Computed values

GaAsO4 (C2221) was studied in r2SCAN, where its RMS atomic displacement (O, a axis, 298 K) equals 0.135 Å, its √⟨u_b²⟩ of O at 298 K equals 0.135 Å and its O c-axis RMS displacement at 298 K equals 0.116 Å.
Mn3Sn2 (Pnma, orthorhombic) was studied in r2SCAN, where its RMS atomic displacement (Mn, a axis, 298 K) equals 0.087 Å, its √⟨u_b²⟩ of Mn at 298 K equals 0.078 Å, its Mn c-axis RMS displacement at 298 K equals 0.092 Å, its RMS atomic displacement (Sn, a axis, 298 K) equals 0.088 Å, its √⟨u_b²⟩ of Sn at 298 K equals 0.093 Å and its Sn c-axis RMS displacement at 298 K equals 0.087 Å.
Sr6Bi3O2 (I4/mmm, tetragonal) was studied in r2SCAN+rVV10, where its Sr c-axis RMS displacement at 298 K equals 0.108 Å, its root-mean-square displacement of strontium perpendicular to the c axis at 298 K equals 0.106 Å, its Bi c-axis RMS displacement at 298 K equals 0.095 Å, its root-mean-square displacement of bismuth perpendicular to the c axis at 298 K equals 0.110 Å, its O c-axis RMS displacement at 298 K equals 0.103 Å and its root-mean-square displacement of oxygen perpendicular to the c axis at 298 K equals 0.101 Å.
DyCo3B2 (P6/mmm, hexagonal) was studied in r2SCAN, where its Dy c-axis RMS displacement at 298 K equals 0.053 Å, its root-mean-square displacement of dysprosium perpendicular to the c axis at 298 K equals 0.070 Å, its Co c-axis RMS displacement at 298 K equals 0.066 Å, its root-mean-square displacement of cobalt perpendicular to the c axis at 298 K equals 0.054 Å, its B c-axis RMS displacement at 298 K equals 0.064 Å and its root-mean-square displacement of boron perpendicular to the c axis at 298 K equals 0.072 Å.
Within r2SCAN, Bi2P4O13 (C2/c, monoclinic) is found to have an RMS atomic displacement (O, a axis, 298 K) of 0.109 Å, a √⟨u_b²⟩ of O at 298 K of 0.113 Å and an O c-axis RMS displacement at 298 K of 0.113 Å.
monoclinic Cu2SiS3 (Cc) was studied in r2SCAN, where its RMS atomic displacement (S, a axis, 298 K) equals 0.087 Å, its √⟨u_b²⟩ of S at 298 K equals 0.087 Å and its S c-axis RMS displacement at 298 K equals 0.090 Å.
LaNiO2(O2) (P-1, triclinic) was studied in r2SCAN+U, where its RMS atomic displacement (La, a axis, 298 K) equals 0.073 Å, its √⟨u_b²⟩ of La at 298 K equals 0.082 Å, its La c-axis RMS displacement at 298 K equals 0.082 Å, its RMS atomic displacement (Ni, a axis, 298 K) equals 0.088 Å, its √⟨u_b²⟩ of Ni at 298 K equals 0.089 Å and its Ni c-axis RMS displacement at 298 K equals 0.071 Å.
Mg2NiO3 (Immm, orthorhombic) was studied in r2SCAN+U, where its RMS atomic displacement (Mg, a axis, 298 K) equals 0.063 Å, its √⟨u_b²⟩ of Mg at 298 K equals 0.064 Å, its Mg c-axis RMS displacement at 298 K equals 0.063 Å, its RMS atomic displacement (Ni, a axis, 298 K) equals 0.058 Å, its √⟨u_b²⟩ of Ni at 298 K equals 0.057 Å and its Ni c-axis RMS displacement at 298 K equals 0.059 Å.
VP2O7 (Fdd2, orthorhombic) was studied in r2SCAN+U, where its RMS atomic displacement (O, a axis, 298 K) equals 0.111 Å, its √⟨u_b²⟩ of O at 298 K equals 0.112 Å and its O c-axis RMS displacement at 298 K equals 0.117 Å.
BaFe2Se3 (Pm, monoclinic) was studied in r2SCAN+rVV10, where its RMS atomic displacement (Se, a axis, 298 K) equals 0.154 Å, its √⟨u_b²⟩ of Se at 298 K equals 0.108 Å and its Se c-axis RMS displacement at 298 K equals 0.129 Å.
La2BiCuS5 (Pnma) was studied in r2SCAN, where its RMS atomic displacement (Cu, a axis, 298 K) equals 0.167 Å, its √⟨u_b²⟩ of Cu at 298 K equals 0.145 Å, its Cu c-axis RMS displacement at 298 K equals 0.116 Å, its RMS atomic displacement (S, a axis, 298 K) equals 0.104 Å, its √⟨u_b²⟩ of S at 298 K equals 0.090 Å and its S c-axis RMS displacement at 298 K equals 0.097 Å.
Within r2SCAN, Mn5B6 (Cmmm, orthorhombic) is found to have an RMS atomic displacement (Mn, a axis, 298 K) of 0.052 Å, a √⟨u_b²⟩ of Mn at 298 K of 0.050 Å, a Mn c-axis RMS displacement at 298 K of 0.053 Å, an RMS atomic displacement (B, a axis, 298 K) of 0.057 Å, a √⟨u_b²⟩ of B at 298 K of 0.062 Å and a B c-axis RMS displacement at 298 K of 0.065 Å.
MgZrPd2Sb2 (I-42d, tetragonal) was studied in r2SCAN, where its Sb c-axis RMS displacement at 298 K equals 0.074 Å and its root-mean-square displacement of antimony perpendicular to the c axis at 298 K equals 0.074 Å.
Within r2SCAN, 8H perovskite NaBa4Ru3O12 is found to have a Na c-axis RMS displacement at 298 K of 0.081 Å, a root-mean-square displacement of sodium perpendicular to the c axis at 298 K of 0.082 Å, a Ba c-axis RMS displacement at 298 K of 0.098 Å, a root-mean-square displacement of barium perpendicular to the c axis at 298 K of 0.086 Å, a Ru c-axis RMS displacement at 298 K of 0.061 Å and a root-mean-square displacement of ruthenium perpendicular to the c axis at 298 K of 0.062 Å.
GaGeSe (R-3m, rhombohedral) was studied in r2SCAN+rVV10, where its Ga c-axis RMS displacement at 298 K equals 0.116 Å, its root-mean-square displacement of gallium perpendicular to the c axis at 298 K equals 0.108 Å, its Ge c-axis RMS displacement at 298 K equals 0.111 Å, its root-mean-square displacement of germanium perpendicular to the c axis at 298 K equals 0.108 Å, its Se c-axis RMS displacement at 298 K equals 0.121 Å and its root-mean-square displacement of selenium perpendicular to the c axis at 298 K equals 0.101 Å.
Ba2CaSe3 (P-3m1) was studied in r2SCAN+rVV10, where its Ba c-axis RMS displacement at 298 K equals 0.101 Å, its root-mean-square displacement of barium perpendicular to the c axis at 298 K equals 0.097 Å, its Ca c-axis RMS displacement at 298 K equals 0.100 Å, its root-mean-square displacement of calcium perpendicular to the c axis at 298 K equals 0.107 Å, its Se c-axis RMS displacement at 298 K equals 0.100 Å and its root-mean-square displacement of selenium perpendicular to the c axis at 298 K equals 0.100 Å.
Within r2SCAN, BaAl2P2 (P21/c, monoclinic) is found to have an RMS atomic displacement (Ba, a axis, 298 K) of 0.106 Å, a √⟨u_b²⟩ of Ba at 298 K of 0.110 Å, a Ba c-axis RMS displacement at 298 K of 0.104 Å, an RMS atomic displacement (Al, a axis, 298 K) of 0.096 Å, a √⟨u_b²⟩ of Al at 298 K of 0.089 Å and an Al c-axis RMS displacement at 298 K of 0.092 Å.
Within r2SCAN, YNiSi (Pnma) is found to have an RMS atomic displacement (Si, a axis, 298 K) of 0.083 Å, a √⟨u_b²⟩ of Si at 298 K of 0.070 Å and a Si c-axis RMS displacement at 298 K of 0.077 Å.
YbIn2Se4 (Cccm, orthorhombic) was studied in r2SCAN+rVV10, where its RMS atomic displacement (Se, a axis, 298 K) equals 0.114 Å, its √⟨u_b²⟩ of Se at 298 K equals 0.121 Å and its Se c-axis RMS displacement at 298 K equals 0.107 Å.
CaAg2F8 (P4/mcc, tetragonal) was studied in r2SCAN, where its Ag c-axis RMS displacement at 298 K equals 0.122 Å, its root-mean-square displacement of silver perpendicular to the c axis at 298 K equals 0.103 Å, its Ca c-axis RMS displacement at 298 K equals 0.095 Å, its root-mean-square displacement of calcium perpendicular to the c axis at 298 K equals 0.115 Å, its F c-axis RMS displacement at 298 K equals 0.174 Å and its root-mean-square displacement of fluorine perpendicular to the c axis at 298 K equals 0.153 Å.
Mg2BN2Cl (Pbca, orthorhombic) was studied in r2SCAN, where its RMS atomic displacement (Mg, a axis, 298 K) equals 0.097 Å, its √⟨u_b²⟩ of Mg at 298 K equals 0.110 Å, its Mg c-axis RMS displacement at 298 K equals 0.113 Å, its RMS atomic displacement (B, a axis, 298 K) equals 0.091 Å, its √⟨u_b²⟩ of B at 298 K equals 0.085 Å and its B c-axis RMS displacement at 298 K equals 0.084 Å.
Within r2SCAN+rVV10, Rb3InS3 (C2/m, monoclinic) is found to have an RMS atomic displacement (S, a axis, 298 K) of 0.149 Å, a √⟨u_b²⟩ of S at 298 K of 0.172 Å and a S c-axis RMS displacement at 298 K of 0.156 Å.
Within r2SCAN, ScAuSi (P-6m2) is found to have a Sc c-axis RMS displacement at 298 K of 0.075 Å, a root-mean-square displacement of scandium perpendicular to the c axis at 298 K of 0.081 Å, an Au c-axis RMS displacement at 298 K of 0.079 Å, a root-mean-square displacement of gold perpendicular to the c axis at 298 K of 0.071 Å, a Si c-axis RMS displacement at 298 K of 0.101 Å and a root-mean-square displacement of silicon perpendicular to the c axis at 298 K of 0.069 Å.
Tl2CaO2 (R-3m, rhombohedral) was studied in r2SCAN+rVV10, where its Tl c-axis RMS displacement at 298 K equals 0.108 Å, its root-mean-square displacement of thallium perpendicular to the c axis at 298 K equals 0.110 Å, its Ca c-axis RMS displacement at 298 K equals 0.096 Å, its root-mean-square displacement of calcium perpendicular to the c axis at 298 K equals 0.081 Å, its O c-axis RMS displacement at 298 K equals 0.106 Å and its root-mean-square displacement of oxygen perpendicular to the c axis at 298 K equals 0.094 Å.
Ca5MgTe6 (C2/m, monoclinic) was studied in r2SCAN+rVV10, where its RMS atomic displacement (Ca, a axis, 298 K) equals 0.110 Å, its √⟨u_b²⟩ of Ca at 298 K equals 0.109 Å, its Ca c-axis RMS displacement at 298 K equals 0.110 Å, its RMS atomic displacement (Mg, a axis, 298 K) equals 0.140 Å, its √⟨u_b²⟩ of Mg at 298 K equals 0.139 Å and its Mg c-axis RMS displacement at 298 K equals 0.141 Å.
InSbS (C2/m) was studied in r2SCAN+rVV10, where its RMS atomic displacement (In, a axis, 298 K) equals 0.148 Å, its √⟨u_b²⟩ of In at 298 K equals 0.121 Å, its In c-axis RMS displacement at 298 K equals 0.123 Å, its RMS atomic displacement (Sb, a axis, 298 K) equals 0.152 Å, its √⟨u_b²⟩ of Sb at 298 K equals 0.126 Å and its Sb c-axis RMS displacement at 298 K equals 0.124 Å.
CsGdCdTe3 (Cmcm, orthorhombic) was studied in r2SCAN+rVV10, where its RMS atomic displacement (Cd, a axis, 298 K) equals 0.128 Å, its √⟨u_b²⟩ of Cd at 298 K equals 0.154 Å, its Cd c-axis RMS displacement at 298 K equals 0.118 Å, its RMS atomic displacement (Te, a axis, 298 K) equals 0.115 Å, its √⟨u_b²⟩ of Te at 298 K equals 0.127 Å and its Te c-axis RMS displacement at 298 K equals 0.116 Å.
RhTe (P63/mmc, hexagonal) was studied in r2SCAN, where its Rh c-axis RMS displacement at 298 K equals 0.083 Å, its root-mean-square displacement of rhodium perpendicular to the c axis at 298 K equals 0.105 Å, its Te c-axis RMS displacement at 298 K equals 0.090 Å and its root-mean-square displacement of tellurium perpendicular to the c axis at 298 K equals 0.078 Å.
FeHfSbO6 (P42nm, tetragonal) was studied in r2SCAN+U, where its Fe c-axis RMS displacement at 298 K equals 0.056 Å, its root-mean-square displacement of iron perpendicular to the c axis at 298 K equals 0.068 Å, its Hf c-axis RMS displacement at 298 K equals 0.052 Å, its root-mean-square displacement of hafnium perpendicular to the c axis at 298 K equals 0.063 Å, its Sb c-axis RMS displacement at 298 K equals 0.048 Å and its root-mean-square displacement of antimony perpendicular to the c axis at 298 K equals 0.053 Å.
Within r2SCAN, Cu2ScAlO4 (P-3m1, trigonal) is found to have an O c-axis RMS displacement at 298 K of 0.065 Å and a root-mean-square displacement of oxygen perpendicular to the c axis at 298 K of 0.076 Å.
Within r2SCAN+rVV10, BaErCuSe3 (Cmcm, orthorhombic) is found to have an RMS atomic displacement (Ba, a axis, 298 K) of 0.086 Å, a √⟨u_b²⟩ of Ba at 298 K of 0.101 Å, a Ba c-axis RMS displacement at 298 K of 0.127 Å, an RMS atomic displacement (Er, a axis, 298 K) of 0.085 Å, a √⟨u_b²⟩ of Er at 298 K of 0.095 Å and an Er c-axis RMS displacement at 298 K of 0.084 Å.
Within r2SCAN, CaSeO4 (I41/a, tetragonal) is found to have a Ca c-axis RMS displacement at 298 K of 0.088 Å, a root-mean-square displacement of calcium perpendicular to the c axis at 298 K of 0.087 Å, a Se c-axis RMS displacement at 298 K of 0.076 Å, a root-mean-square displacement of selenium perpendicular to the c axis at 298 K of 0.067 Å, an O c-axis RMS displacement at 298 K of 0.096 Å and a root-mean-square displacement of oxygen perpendicular to the c axis at 298 K of 0.092 Å.